DFT results

| Formula | Symmetry | Method | Energy of mixing from Ag2TeBr6 and Li2TeBr6 in the R-3 structure [meV/atom] |
|---|---|---|---|
| LiAgTeBr6 | R3 | optB88-vdW | 3.626 |